When the (10-10) surface of hexagonal As1 Pd1 Rh1 (P-62m) (t_film = 5.6 Å) is calculated with DFT (PBEsol), the work function Φ is 4.72 eV.